Computed values

Task: estimate the PBEsol on rescaled r2SCAN geometries result for a freestanding (01-11) thin film (t = 1.87 nm) of Ta2N [P-3m1, No. 164] (24 atomic layers thick, terminated on each side by Ta 0.18 Å above the next N plane before relaxation, current in the [2-1-10] direction at 300 K) (remark: not checked against measurements).
Answer: ballistic conductance per width 14.9 G₀/nm, ballistic conductance per cross-sectional area 0.618 ×10¹⁵ S/m², ratio to the bulk's ballistic conductance per area 0.894 and ratio to the bulk's conductivity (at the same constant relaxation time) 0.593

Task: estimate the r²SCAN result for a freestanding (111) thin film (t = 0.39 nm) of HfN [Fm-3m, No. 225] (3 atomic layers thick, Hf-terminated top and bottom, current in the [1-21] direction at 300 K) (remark: not checked against measurements; magnetic here, unlike the bulk, perhaps spuriously).
Answer: ballistic conductance per width (Fermi level shifted by -0.2 eV) 4.83 G₀/nm, ballistic conductance per width (Fermi level shifted by -0.1 eV) 4.82 G₀/nm, ballistic conductance per width (Fermi level shifted by +0.1 eV) 5.24 G₀/nm and ballistic conductance per width (Fermi level shifted by +0.2 eV) 5.40 G₀/nm